Calculated properties

r²SCAN gives a (101) slab of Pd8Al21 in I4_1/a (outermost layer Al, subsurface PdAl2) an E_vac − EF of 4.2 eV. r²SCAN predicts that a (001) slab of Sr2RhIrO6 in C2/m (outermost layer half a plane of SrO, subsurface O and Ir) has an E_vac − EF of 2.5 eV. HSE06 predicts that Sc_{Si} in pyrochlore-type Sc2Si2O7 (remark: further charges may be stable) has an acceptor level (0/-) above Ev of 0.75 eV and an acceptor level (0/-) below Ec of 4.92 eV. r2SCAN+rVV10 with HSE06 band edges predicts that Co_{Sn} in SnTe in Pnma has an acceptor level (0/-) above Ev of 0.29 eV and an acceptor level (0/-) below Ec of 0.17 eV.